Simulation summary

When KYSe2 (P-3m1) is calculated with r2SCAN+D3(BJ), the low-frequency dielectric constant is 11.

When TiCo3Ga4 (P4/mmm) is calculated with HISS, the atomic volume is 12 A^3/atom.

When Pb4Sn2SeTe5 (P3m1) is calculated with mBEEF, the atomic volume is 33 A^3/atom.

We ran r2SCAN on B19 WIr and found that its ΔHf is -0.3 eV/atom.